crystal & symmetry & system & method & d(Cu–Si) of the most stretched bond at tensile strain ε = 7.5% [Å] & d(Cu–Si) of the most stretched bond at tensile strain ε = 10% [Å] \\
\hline
Cu & Fm3̄m & ordered alloy with silicon at a site fraction x = 1/16 on the copper sublattice, Cu₁₅Si, no net charge, symmetry Im-3m, stretched along [110], other stresses zero & r²SCAN & 2.728 & 2.799 \\